Calculated properties

| compound | symmetry | system | theory | result |
|---|---|---|---|---|
| Nb8AsP7 | Cmm2 | +1.6% biaxial strain in the (010) plane, other dimensions held | DFT-r2SCAN | density of states within about 0.4 eV of the Fermi level 0.245 states/eV per atom; energy relative to the unstrained cell 10.63 meV/atom; mean in-plane stress, positive in tension 6.334 GPa |
| LaPd2Au2Ag | Imm2 | - | r2SCAN+SOC | density of states within about 0.4 eV of the Fermi level 0.234 states/eV per atom |
| Ca3MnCuO5 | Imm2 | - | DFT-r2SCAN | density of states within about 0.4 eV of the Fermi level 0.095 states/eV per atom; spin polarisation near the Fermi level -52.37 %; highest zone-centre vibration of the computed cell 663.8 cm⁻¹; largest spin moment on one atom 2.946 μB; energy of mixing from Ca3Cu2O5 and Ca3Mn2O5 in the Immm structure -23.23 meV/atom |
| MgLaPdSi2 | F222 | - | vdW-DF3-opt2 | density of states within about 0.4 eV of the Fermi level 0.268 states/eV per atom |
| Ti3As4 | Pnma | - | DFT (LDA) | density of states within about 0.4 eV of the Fermi level 0.575 states/eV per atom |
| ScHfTi2Sb2 | I4mm | - | DFT-r2SCAN | density of states within about 0.4 eV of the Fermi level 0.774 states/eV per atom |
| Pt2Si | I4/mmm | - | DFT-HSE06 | density of states within about 0.4 eV of the Fermi level 0.205 states/eV per atom |
| Hf6Se5S | P-62m | - | DFT (LDA) | density of states within about 0.4 eV of the Fermi level 0.336 states/eV per atom |
| ditungsten boride | I4/mcm | - | DFT-HSE06 | density of states within about 0.4 eV of the Fermi level 0.420 states/eV per atom |
| Mg9InAl2 | P4/mmm | - | DFT-HSE06 | density of states within about 0.4 eV of the Fermi level 0.347 states/eV per atom |
| Mn5Fe3 | R32 | - | optB88-vdW | density of states within about 0.4 eV of the Fermi level 1.684 states/eV per atom; spin polarisation near the Fermi level 25.05 %; largest spin moment on one atom 2.214 μB |
| MoCu2 | Cmcm | at the lattice parameters of TiCu2 | DFT-PBEsol | density of states within about 0.4 eV of the Fermi level 0.835 states/eV per atom; Drude plasma energy (mean over directions) 3.992 eV; resistivity times mean free path, ρλ (mean over directions) 10.12 10⁻¹⁶ Ω m² |
| HgSiTe | P3m1 | - | optB86b-vdW | density of states within about 0.4 eV of the Fermi level 0.341 states/eV per atom |
| PbGe9Si2 | P3m1 | - | DFT-PBEsol | density of states within about 0.4 eV of the Fermi level 0.153 states/eV per atom; shear modulus (Hill average) 36.39 GPa; Young's modulus (Hill average) 92.06 GPa; elastic constant C11 116.9 GPa; elastic constant C12 43.76 GPa; elastic constant C13 32.80 GPa |
| Ti3Ni2Ga | P4/mmm | - | DFT (LDA) | density of states within about 0.4 eV of the Fermi level 1.088 states/eV per atom |
| CaMgScAg3 | I4/mmm | - | GAM | density of states within about 0.4 eV of the Fermi level 0.744 states/eV per atom; energy of mixing from Ca2ScAg3 and Mg2ScAg3 in the P4/mmm structure 7.443 meV/atom |
| Pd6Cu2AgZn3 | P-1 | - | DFT-r2SCAN | density of states within about 0.4 eV of the Fermi level 0.407 states/eV per atom; highest zone-centre vibration of the computed cell 236.2 cm⁻¹; energy of mixing from Pd2CuZn and Pd2AgZn in the C2/m structure 5.872 meV/atom |
| YSc3Hf4Ag4 | Cm | - | r2SCAN+SOC | density of states within about 0.4 eV of the Fermi level 0.811 states/eV per atom |
| spinel MgTi2O4 | - | ε_biax = +3% in the (110) plane | WC | density of states within about 0.4 eV of the Fermi level 0.621 states/eV per atom |
| ordered WSnTe2.5Se1.5 | Pm | - | DFT-PBEsol | density of states within about 0.4 eV of the Fermi level 0.364 states/eV per atom |
| HfPt4Se9Te | P3m1 | ε_biax = +0.8% in the (0001) plane | HSE06+D3(BJ) | density of states within about 0.4 eV of the Fermi level 0.151 states/eV per atom; energy relative to the unstrained cell 1.508 meV/atom; mean in-plane stress, positive in tension 1.521 GPa |
| VCr3 | Fm-3m | - | DFT-r2SCAN | density of states within about 0.4 eV of the Fermi level 0.578 states/eV per atom; shear modulus (Hill average) 106.0 GPa; Young's modulus (Hill average) 280.6 GPa; highest zone-centre vibration of the computed cell 339.1 cm⁻¹; energy of mixing from V and Cr in the Im-3m structure -65.05 meV/atom; Poisson's ratio (Hill average) 0.323 |
| Ti3MoCu2 | P4/mmm | - | WC | density of states within about 0.4 eV of the Fermi level 1.124 states/eV per atom |
| Nb6PdPt | Pm-3 | - | SCAN | density of states within about 0.4 eV of the Fermi level 1.044 states/eV per atom |